In1 N6 Sc2 Y3 (P2/m, No. 10), -0.75% strain applied along the [100] axis by PBE → calculated E<sub>gap</sub> 0.5 eV
Ca1 I1 P1 Zn1 (R3m, No. 160) by PBE → calculated lowest direct bandgap 1.700 eV